{"compound": "Pr2Co14Al3", "space_group": "R-3m", "method": "DFT-r2SCAN", "average Pr Bader charge [e]": 1.48, "average Co Bader charge [e]": -0.60, "average Al Bader charge [e]": 1.82}
{"compound": "monoclinic HfTeS", "space_group": "C2/m, monoclinic", "method": "r²SCAN+rVV10", "average Hf Bader charge [e]": 2.02, "average Te Bader charge [e]": -0.84, "average S Bader charge [e]": -1.18}
{"compound": "hexagonal CsUS3", "space_group": "P6_3/mmc, hexagonal", "method": "r²SCAN+rVV10", "average Cs Bader charge [e]": 0.84, "average U Bader charge [e]": 2.13, "average S Bader charge [e]": -0.99}
{"compound": "rhombohedral Fr5Rb3H8", "space_group": "R-3m, rhombohedral", "method": "r²SCAN+rVV10", "average Fr Bader charge [e]": 0.75, "average Rb Bader charge [e]": 0.78, "average H Bader charge [e]": -0.76}
{"compound": "tetragonal Hf2RuIn", "space_group": "P4/mmm, tetragonal", "method": "DFT-r2SCAN", "average Hf Bader charge [e]": 1.26, "average Ru Bader charge [e]": -1.68, "average In Bader charge [e]": -0.84}
{"compound": "orthorhombic Cu3PSe4", "space_group": "Pmn2_1, orthorhombic", "method": "DFT-r2SCAN", "average Cu Bader charge [e]": 0.44, "average P Bader charge [e]": 0.44, "average Se Bader charge [e]": -0.44}
{"compound": "tetragonal CaNiAgGe2", "space_group": "I-4m2, tetragonal", "method": "DFT-r2SCAN", "average Ca Bader charge [e]": 1.42, "average Ni Bader charge [e]": -0.21, "average Ag Bader charge [e]": -0.37, "average Ge Bader charge [e]": -0.42}
{"compound": "Li3Ca2PaS6", "space_group": "C2/m", "method": "DFT-r2SCAN", "average Li Bader charge [e]": 0.91, "average Ca Bader charge [e]": 1.51, "average Pa Bader charge [e]": 2.35, "average S Bader charge [e]": -1.35}
{"compound": "orthorhombic BaRh2Cu3", "space_group": "Cmcm, orthorhombic", "method": "DFT-r2SCAN", "average Ba Bader charge [e]": 1.27, "average Rh Bader charge [e]": -0.54, "average Cu Bader charge [e]": -0.06}
{"compound": "tetragonal Sc2CrRu5B2", "space_group": "P4/mbm, tetragonal", "method": "DFT-r2SCAN", "average Sc Bader charge [e]": 1.58, "average Cr Bader charge [e]": 0.69, "average Ru Bader charge [e]": -0.63, "average B Bader charge [e]": -0.35}
{"compound": "LiTi2O4", "space_group": "P2/m", "method": "r²SCAN+U", "average Li Bader charge [e]": 0.91, "average Ti Bader charge [e]": 2.20, "average O Bader charge [e]": -1.33}
{"compound": "orthorhombic K4SnSe4", "space_group": "Pnma, orthorhombic", "method": "r²SCAN+rVV10", "average K Bader charge [e]": 0.81, "average Sn Bader charge [e]": 1.21, "average Se Bader charge [e]": -1.12}
{"compound": "Ba2Ca2Ni3C5", "space_group": "C2/m", "method": "DFT-r2SCAN", "average Ba Bader charge [e]": 1.32, "average Ca Bader charge [e]": 1.43, "average Ni Bader charge [e]": -0.18, "average C Bader charge [e]": -1.00}
{"compound": "orthorhombic K2CdCl3F", "space_group": "Immm, orthorhombic", "method": "r²SCAN+rVV10", "average K Bader charge [e]": 0.87, "average Cd Bader charge [e]": 1.32, "average Cl Bader charge [e]": -0.76, "average F Bader charge [e]": -0.80}
{"compound": "monoclinic BaTi5O11", "space_group": "P2_1/c, monoclinic", "method": "DFT-r2SCAN", "average Ba Bader charge [e]": 1.68, "average Ti Bader charge [e]": 2.33, "average O Bader charge [e]": -1.21}
{"compound": "NiPdAgIn", "space_group": "F-43m", "method": "DFT-r2SCAN", "average Ni Bader charge [e]": -0.07, "average Pd Bader charge [e]": -0.45, "average Ag Bader charge [e]": -0.08, "average In Bader charge [e]": 0.59}
{"compound": "CrPd6Ga", "space_group": "P4/mmm", "method": "DFT-r2SCAN", "average Cr Bader charge [e]": 1.04, "average Pd Bader charge [e]": -0.29, "average Ga Bader charge [e]": 0.68}
{"compound": "monoclinic SrBi2O4", "space_group": "C2/m, monoclinic", "method": "r²SCAN+rVV10", "average Sr Bader charge [e]": 1.64, "average Bi Bader charge [e]": 1.75, "average O Bader charge [e]": -1.28}
{"compound": "monoclinic Ni2Pt8Ge", "space_group": "C2/m, monoclinic", "method": "DFT-r2SCAN", "average Ni Bader charge [e]": 0.54, "average Pt Bader charge [e]": -0.23, "average Ge Bader charge [e]": 0.80}
{"compound": "tetragonal CuMgPdF6", "space_group": "P4_2nm, tetragonal", "method": "r²SCAN+U", "average Cu Bader charge [e]": 1.47, "average Mg Bader charge [e]": 1.80, "average Pd Bader charge [e]": 1.34, "average F Bader charge [e]": -0.77}
{"compound": "tetragonal KAcSnO4", "space_group": "I4mm, tetragonal", "method": "DFT-r2SCAN", "average K Bader charge [e]": 0.82, "average Ac Bader charge [e]": 2.27, "average Sn Bader charge [e]": 2.54, "average O Bader charge [e]": -1.41}
{"compound": "trigonal Ba9Pb3N2", "space_group": "P-3m1, trigonal", "method": "DFT-r2SCAN", "average Ba Bader charge [e]": 1.11, "average Pb Bader charge [e]": -2.13, "average N Bader charge [e]": -1.79}
{"compound": "monoclinic C10H15NO2S", "space_group": "P2_1, monoclinic", "method": "r²SCAN+rVV10", "average C Bader charge [e]": 0.05, "average H Bader charge [e]": 0.04, "average O Bader charge [e]": -1.38, "average N Bader charge [e]": -1.36, "average S Bader charge [e]": 2.96}
{"compound": "cubic La21Mn8Sn7C12", "space_group": "Fm-3m, cubic", "method": "DFT-r2SCAN", "average La Bader charge [e]": 1.43, "average Mn Bader charge [e]": 0.49, "average Sn Bader charge [e]": -2.00, "average C Bader charge [e]": -1.66}